Q: What does revPBE+D3 give for Al2AsSb (space group Cm)?
A: The electron band mass is 0.33 m0.

Q: What does DFT-PBE give for tetragonal BaSrInTaO6 (space group I4/mmm, #139) (remark: doubtful)?
A: The electron band mass is 0.46 m0.

Task: estimate the DFT-PBEsol result for an isolated sheet of PbSe.
Answer: electron band mass 0.11 m0

Q: What does DFT (r2SCAN) give for an isolated sheet of Ga4TeSeS2?
A: The electron band mass is 0.21 m0.

Task: estimate the DFT (LDA) result for an isolated sheet of monoclinic WMoO6 (space group Pm, #6) (2 layers).
Answer: electron band mass 0.49 m0

Q: What does DFT-PBEsol give for monoclinic GeSn2N4 (space group P2_1/m, #11)?
A: The electron band mass is 0.13 m0.

Task: estimate the DFT-PBE result for monoclinic PbCd2Zn3Se6 (space group Cm, #8).
Answer: electron band mass 0.29 m0

Q: What does DFT-PBEsol give for Cd2HF3 (space group Pn-3m)?
A: The electron band mass is 0.84 m0.

Task: estimate the DFT-PBEsol result for orthorhombic Ga5P2As3 (space group Imm2, #44).
Answer: electron band mass 0.06 m0

Q: What does PBE+D3(BJ) give for a sheet of Bi2Te3 (space group R-3m) (1 layer)?
A: The electron band mass is 0.09 m0.

Q: What does DFT-PBE give for monoclinic Sc2AlN3 (space group C2/m, #12)?
A: The electron band mass is 0.31 m0.

Task: estimate the PBE+D3(BJ) result for a sheet of SnHgSe2 (space group Cm) (4 layers).
Answer: electron band mass 0.22 m0